monoclinic ordered Mg$_{0.5}$Zn$_{0.5}$BeSe$_2$ [No. 7] / r²SCAN+rVV10 / density: 4.32 g/cm³ / energy above competing phases: 35 meV/atom / cohesive energy: 3.77 eV/atom
orthorhombic Ba$_4$As$_2$Se [No. 62] / HSE / calculated band gap: 1.6 eV
Nb2Se [C2/m] / r²SCAN / formation energy: -0.6 eV per atom
ReTcC [P63mc] / r²SCAN / formation energy: -0.1 eV per atom
orthorhombic MgRh$_2$IrSnGe (001) [No. 62] / r²SCAN / work function: 4.2 eV
PSeBr [P21/c] / r²SCAN+rVV10 / formation energy: -0.2 eV per atom
tetragonal Fe$_3$CuAl$_4$ [No. 123] / r²SCAN / bulk modulus: 140 GPa
triclinic V$_7$S$_{13}$ [No. 1] / r²SCAN / density: 3.55 g/cm³ / energy above competing phases: 23 meV/atom / cohesive energy: 4.63 eV/atom